First-principles data

Calculations on N impurity at the (20$\bar{2}$1) symmetric tilt boundary with [1$\bar{2}$10] tilt axis in hexagonal close-packed Ru (preferred interstitial site, areal solute density 1/0.72 nm⁻²) with r²SCAN (remark: this method missed its lab check) yield an impurity segregation energy, bulk Ru interstitial site as zero (negative = exothermic segregation) of -1.26 eV.